Simulation summary

We ran rMS-RPBEl on Sr2Pd3Ge (R-3m) (remark: doubtful: it includes the strain energy of another functional's geometry) and found that its ΔH<sub>f</sub> is -0.62 eV per atom.
When Ba<sub>2</sub>LuPO<sub>6</sub> (Fm-3m) is calculated with DFT-PBEsol, the ΔH<sub>f</sub> is -2.93 eV per atom.
When NiAl<sub>4</sub>Ge (P4/mmm) is calculated with TM, the ΔH<sub>f</sub> is -0.18 eV per atom.
We ran DFT-r2SCAN on InGaZnO4 (R3m) and found that its ΔH<sub>f</sub> is -1.91 eV per atom.
We ran PET-MAD-S 1.6 (machine-learned potential) on In2AsSb (R3m) and found that its ΔH<sub>f</sub> is -0.29 eV per atom.
When LuZrN<sub>2</sub> (R-3m) is calculated with MS0, the ΔH<sub>f</sub> is -1.87 eV per atom.
When GeSiO<sub>4</sub> (Cmmm) is calculated with RPA@r²SCAN, the ΔH<sub>f</sub> is -2.39 eV per atom.
When Fe<sub>5</sub>In (P-3m1) is calculated with optB88-vdW, the ΔH<sub>f</sub> is 0.12 eV per atom.
When KRbH<sub>2</sub>F<sub>4</sub> (I422) is calculated with DFT-PBEsol, the ΔH<sub>f</sub> is -2.31 eV per atom.
We ran DFT-PBEsol on TaTiC<sub>2</sub> (P-6m2) and found that its ΔH<sub>f</sub> is -0.15 eV per atom.
When BaAgGa (P4/nmm) is calculated with PBEsol+D3(BJ) (remark: doubtful: it includes the strain energy of another functional's geometry), the ΔH<sub>f</sub> is -0.26 eV per atom.
We ran DFT-PBEsol on CsLiH<sub>4</sub>N<sub>2</sub> (Pm) and found that its ΔH<sub>f</sub> is -0.41 eV per atom.